PET-MAD-S 1.6 (machine-learned potential) gives rhombohedral Hg₂SnTe₄Zn in R3m, rhombohedral a V/N of 36.0 Å³ per atom.